{"formula": "NiLa₂Ba₂Te₂O₁₂", "sg": "R3̄", "case": "V_O⁰ (next to 1 Te), 38-atom cell, from the pure elements", "xc": "DFT (r2SCAN)", "formation enthalpy [eV]": 2.68}